When PbGeO2 (Cm) is calculated with vdW-DF-cx, the electron band mass is 0.49 m_0.

When TiZrPb2S6 (Amm2) is calculated with GGA-PBE (remark: doubtful: it includes the strain energy of another functional's geometry), the formation energy per atom is -0.93 eV atom⁻¹.